[RPBE ΔSCF on r2SCAN+rVV10 geometries] clean (110) surface of tungsten, surface W atom (bonded to 10 W, and to W of the adsorbate; level with the adsorbate-free surface's top heavy atom; one of 2 alike) beside reacted WOCl4 (split into ClOW (on W) and 3 × Cl (on W)), adsorbed at a surface density of 0.88 × 10¹⁴ per cm² (remark: its lab check passed, but had no case like this; other products may be lower): W 4f7/2 core-level binding energy relative to EF (calibrated against one experimental peak) = 31.02 eV, W 4f7/2 CLS relative to the substrate component = -0.37 eV
[PBEsol ΔSCF on r2SCAN+rVV10 geometries] clean (100)-oriented TiN surface, W atom (bonded to O and 4 Cl, and to N of the surface) of intact adsorbed WOCl4, adsorbed at a surface density of 0.86 × 10¹⁴ per cm² (remark: its lab check passed, but had no case like this; its calibration, in a metal, may not carry over; less sure for a transition metal in a compound): W 4f7/2 core-level binding energy relative to EF (calibrated against one experimental peak) = 32.89 eV